DFT results

CrB-type CoY in Cmcm by r2SCAN -> atomic volume 20.9 Å3/atom